1. KYPt4 [P-3m1]: DFT-r2SCAN surface energy of the lowest termination of the easiest face 0.13 J/m², work function of the lowest termination of the easiest face 1.40 eV
2. CsFeOsSc4Te2 [Pmm2, orthorhombic]: DFT-r2SCAN volume 26.9 Å³ per atom
3. AgAlMg [Cmcm, orthorhombic]: DFT-r2SCAN formation energy -0.15 eV per atom
4. Al6Mg4O12S [I-43m, cubic]: DFT-r2SCAN shear modulus 44 GPa, Young's modulus 117 GPa